Crystal  Symmetry  Case  Theory  Remark  Surface energy γ [J m-2]
orthorhombic HfNZr2(100) surface  Cmc2_1  4.8 Å film  DFT-HSE06  doubtful: it includes the strain energy of another functional's geometry  2.2